At the DFT-r2SCAN level, delta-Pd2Al3 [P-3m1] (remark: not checked against measurements) shows a (ρ₀λ)_a, constant mean free path of 12.9 ×10⁻¹⁶ Ω m², a resistivity–mean free path product for transport along c, constant-λ approximation of 19.6 ×10⁻¹⁶ Ω m² and a directionally averaged resistivity–mean free path product, constant-λ approximation of 14.6 ×10⁻¹⁶ Ω m².